DFT results

PBEsol predicts that Cs3Rb3Cl3I2Br (space group Cmm2) has a mean distance from I to its 14 nearest neighbours of 3.911 Å.